r2SCAN+rVV10 on rev-vdW-DF2 geometries run on bare rutile GeO2(110), ordered monolayer of the phosphonic acid C18H39O3P (R-PO(OH)2 → RPO3H* + H*, R = octadecyl, H* on a surface anion) (remark: not checked against measurements; sensitive to the slab's thickness; a small difference, which magnifies errors; at one density or more, protons moved, so the layer isn't quite the equation's product) finished: incremental reaction energy per added molecule (2.80 → 3.74 nm⁻², negative if exothermic) = -3.2 eV
r2SCAN+rVV10 on rev-vdW-DF2 geometries run on bare β-Ga2O3(010), ordered monolayer of the alcohol C18H38O (R-OH → RO* + H*, R = octadecyl, H* on a surface anion) (remark: not checked against measurements; the uncoated surface has a lower, rebuilt form; a small difference, which magnifies errors; at one density or more, includes a rearrangement of the surface) finished: incremental reaction energy per added molecule (1.46 → 2.91 nm⁻², negative if exothermic) = -3.1 eV
BEEF-vdW on rev-vdW-DF2 geometries run on clean Ta-terminated θ-TaN(0001), ordered monolayer of the amine C4H11N (R-NH2 → RNH2*, R = butyl) (remark: not checked against measurements; the uncoated surface has a lower, rebuilt form; a small difference, which magnifies errors) finished: incremental reaction energy per added molecule (3.84 → 4.48 nm⁻², negative if exothermic) = -1.4 eV, incremental reaction energy per added molecule (4.48 → 5.38 nm⁻², negative if exothermic) = 0.3 eV
rev-vdW-DF2 run on bare rutile SnO2(110), ordered monolayer of the phosphonic acid C11H26NO3P (R-PO(OH)2 → RPO3H* + H*, R = 11-aminoundecyl, H* on a surface anion) (remark: not checked against measurements; sensitive to the slab's thickness; a small difference, which magnifies errors; at one density or more, a proton has passed between the heads, so the equation gives their average form; at one density or more, protons moved, so the layer isn't quite the equation's product) finished: incremental reaction energy per added molecule (2.33 → 3.11 nm⁻², negative if exothermic) = -3.2 eV